DFT results

Q: What does r2SCAN+rVV10 give for lead chlorobromide in Pnma, No. 62?
A: The mean Pb Bader volume is 23.2 Å^3, the mean Br Bader volume is 32.4 Å^3 and the mean Cl Bader volume is 25.7 Å^3.

Q: What does r²SCAN give for Sc3NiRh2Ga3 in P-62m?
A: The mean Sc Bader volume is 10.6 Å^3, the mean Ni Bader volume is 15.9 Å^3, the mean Rh Bader volume is 23.2 Å^3 and the mean Ga Bader volume is 17.1 Å^3.

Task: estimate the r2SCAN+rVV10 result for AuK<sub>3</sub>Se<sub>2</sub> in R-3c, No. 167.
Answer: mean K Bader volume 23.6 Å^3, mean Au Bader volume 38.5 Å^3 and mean Se Bader volume 45.7 Å^3

Task: estimate the r²SCAN result for Li8PuS6 in R-3.
Answer: mean Li Bader volume 3.6 Å^3, mean Pu Bader volume 18.4 Å^3 and mean S Bader volume 35.2 Å^3

Q: What does r²SCAN give for Cu<sub>4</sub>LaSi<sub>2</sub> in Cmmm, No. 65?
A: The mean La Bader volume is 20.5 Å^3, the mean Cu Bader volume is 13.5 Å^3 and the mean Si Bader volume is 17.0 Å^3.

Task: estimate the r²SCAN result for AgCa<sub>2</sub>Sr in P4mm, No. 99.
Answer: mean Sr Bader volume 26.6 Å^3, mean Ca Bader volume 36.9 Å^3 and mean Ag Bader volume 45.2 Å^3

Task: estimate the r²SCAN result for PdRuYLa in F-43m, No. 216.
Answer: mean La Bader volume 20.7 Å^3, mean Y Bader volume 15.5 Å^3, mean Ru Bader volume 27.1 Å^3 and mean Pd Bader volume 24.4 Å^3

Task: estimate the r2SCAN+rVV10 result for HgK<sub>4</sub>Br<sub>6</sub> in P4/mnc, No. 128.
Answer: mean K Bader volume 21.2 Å^3, mean Hg Bader volume 22.2 Å^3 and mean Br Bader volume 38.9 Å^3